DFT results

O vacancy near the interface of amorphous HfO$_{2}$ on single-layer WSe$_{2}$, d = 4.6 Å from interface 1 into a-HfO$_{2}$, local coordination 4 × Hf / r2SCAN+rVV10 (remark: one site in one model; a lower structure may be missing; the same calculation in HSE06 missed its lab check) / effective correlation energy U_eff at charge state +1 -0.35 eV